Measurements on Ni2Si (Pnma) find a work function of 4.94 eV. When the (101) surface of dinickel silicide (Ni2Si) [Pnma] (outer planes as cut: Ni/Si/Ni/Ni at depths of 0.0/0.3/0.5/0.6 Å, axes: 5.0 × 3.7 × 7.0 Å) is calculated with r²SCAN+rVV10//rev-vdW-DF2 (remark: not checked against measurements), the work function is 4.96 eV. When an O atom (bonded to 2 In and 1 Zn; 3.67 Å from the defect) at an O vacancy holding one H (charge -1; as H on metal; the missing O was bonded to 1 In, 1 Ga and 1 Zn; nearest metals Ga at 1.4 Å, In at 1.7 Å, Zn at 2.2 Å, Zn at 3.3 Å and In at 3.5 Å) in amorphous InGaZnO4 is calculated with HSE06 on r²SCAN geometries (remark: such values missed their lab check; a learned potential made the glass; metals trap two of the electrons, and in HSE06 such forms are almost never as stable as charge +1), the quadrupole coupling C_Q of ¹⁷O is 4.82 MHz. We ran r²SCAN+rVV10//rev-vdW-DF2 on the bond scission of adsorbed CHCH(O)CHC that gives CCHCH(C)O* and H* on iridium (111) (remark: not checked against measurements) and found that its reaction energy (each species adsorbed separately) is -0.08 eV. We ran r²SCAN on Os on Si's site in beta-Si3N4 [P63/m] (charge 0, atom: Si with 4 N at 1.71 to 1.78 Å, 3.6 Å from the defect) and found that its Bader charge of Si (ground state) is 3.08 e and its change in the Bader charge of Si (from the perfect crystal) is 0.00 e. When perovskite SrTiO3 ((001) film at +1% biaxial strain, space group Ima2) is calculated with PBEsol (remark: not checked against measurements), the strain energy relative to the stress-free cell is 6.8 meV per formula unit and the mean in-plane stress (positive if tensile) is 2.0 GPa. We ran PBE0-D3(BJ)//ωB97X-D3(BJ) on MoO2F2 + H2 → MoH(O)(OH)F2 (addition, gas phase) (remark: not checked against measurements) and found that its reaction enthalpy at 298 K is 45.5 kJ/mol. When CH3CCCCH3* → CH3CC* + CH3C* on Al-terminated RuAl(100) is calculated with RPBE//rev-vdW-DF2 (remark: not checked against measurements), the reaction energy (each species adsorbed separately) is 1.25 eV. We ran B2GP-PLYP-D3(BJ)//ωB97X-D3(BJ) on the gas-phase dissociation MoEtCl4 → MoEtCl3 + Cl (remark: not checked against measurements) and found that its bond dissociation energy at 0 K is 2.27 eV. When Au diffusing interstitially in tungsten disilicide (WSi2) [I4/mmm] is calculated with RPBE on r²SCAN geometries (remark: not checked against measurements), the migration barrier (within the (001) plane) is 1.47 eV and the upper bound on the migration barrier (in all three dimensions) is 3.37 eV. We ran PBEsol on r²SCAN geometries on an extra Cs atom in amorphous Si3N4 (Fermi level at mid-gap) (remark: not checked against measurements; a learned potential made the glass; the guest binds to a flaw of the glass in some cells; this method may prefer other sites) and found that its most stable charge state is 1 e. We ran rev-vdW-DF2 on MoF6 adsorbed on Mo(110) precovered with 14.3 Zn per nm² (1.12 nm² cell) and found that its net Bader charge on the adsorbate is -1.17 e, its work function change on adsorption is 1.16 eV and its highest harmonic wavenumber of the adsorbate is 666 cm-1. We ran r²SCAN on an H atom (neighbours Zn at 1.64 Å (which has 3 O), Zn at 1.78 Å (4 O); nearest O at 2.73 and 2.73 Å) at an O vacancy holding one H (charge 0; as H on metal; the missing O was bonded to 1 Ga and 2 Zn; nearest metals Ga at 1.8 Å, Zn at 1.9 Å, Zn at 2.1 Å, Zn at 3.2 Å and Zn at 3.2 Å) in In-Ga-Zn oxide (amorphous, 1:1:4 metal atomic ratio) (remark: a learned potential made the glass; this form is never the stable one in HSE06) and found that its net s spin on the atom (in its PAW sphere) is 0.021 electrons. When V_N near the interfaces of Si3N4 on polar-terminated GaN (1.4 Å into the amorphous Si3N4 from interface 2, the N face, (000-1), of GaN against Si3N4, at a site bonded to 3 Si) is calculated with HSE06 (remark: one site in one model; not converged with the cell's size; this method missed its lab check), the effective correlation energy U (charge 0) is -1.10 eV. When Al0.75Sc0.25N (wurtzite), Y content 16.7% of cation sites ((0001) film at -1% biaxial strain, one quasi-random Al28Sc12Y8N48 cell, single domain) is calculated with LDA (remark: not checked against measurements), the piezoelectric constant e33 is 2.56 C/m², the piezoelectric constant e31 is -0.83 C/m², the piezoelectric constant e15 is -0.40 C/m² and the piezoelectric constant e31,f of a clamped film is -2.63 C/m². We ran HSE06 on r²SCAN geometries on an O atom (bonded to 1 In, 1 Ga and 1 Zn; 2.80 Å from the defect) at interstitial H (charge -1; as H on metal; nearest metals Zn at 1.7 Å, In at 2.0 Å, Ga at 2.5 Å, Zn at 3.0 Å and In at 3.1 Å) in In-Ga-Zn oxide (amorphous, 4:2:3 metal atomic ratio) (remark: such values missed their lab check; a learned potential made the glass; usually not the lowest form at this charge; includes a lasting rearrangement of the glass) and found that its quadrupole coupling C_Q of ¹⁷O is 4.07 MHz. We ran r²SCAN-D4/SMD//B3LYP-D4 with no outer waters on the aqueous conversion of [HfBr(OH)3(H2O)2] (distorted octahedral, singlet) to [HfBr(OH)3(H2O)3] (pentagonal bipyramidal, singlet) (balanced by liquid water) (remark: not checked against measurements) and found that its standard Gibbs energy change at 25 °C is 25.6 kJ/mol.